crystal & space group & case & functional & remark & result \\
\hline
PbLa2ZrO6 & R32, #155 & - & PBEsol & - & theoretical Eg 1.8 eV \\
ZnCdHgSe3 & P3m1 & - & r2SCAN & - & ΔHf -0.6 eV/atom \\
CdZnO2 & P-4m2 & - & PBE & - & lattice parameter a 3.424 Å; c 4.968 Å; volumetric mass density 5.981 g cm⁻³; average nearest-neighbour interatomic distance 2.069 Å \\
Hf2S3Se & P3m1 & - & PBE+D3(BJ) & - & ΔHf -1.6 eV/atom \\
YScN2 & P4/mmm, #123 & -1.5% uniaxial strain along [100] & PBEsol & - & c 4.687 Å; volumetric mass density 5.281 g cm⁻³; average nearest-neighbour interatomic distance 2.331 Å; smallest first-neighbour distance of nitrogen 2.331 Å; longest center-to-vertex distance in the N coordination polyhedron 2.343 Å; average strain perpendicular to the loading direction 0.299 % \\
Al4P3Sb & R3m & - & PBE & - & volume 23 A^3/atom \\
YSc2N3 & C2/m & +1.5% biaxial strain in the (001) plane, other dimensions held & MACE-MPA-0+D3(BJ) (machine-learned potential) & without LO-TO splitting & highest-frequency Γ mode without LO–TO splitting 610 cm^-1 \\
ordered W0.5Mo0.5PBr & P-6m2, #187 & at 1 GPa & rev-vdW-DF2 & - & volume 18 A^3/atom \\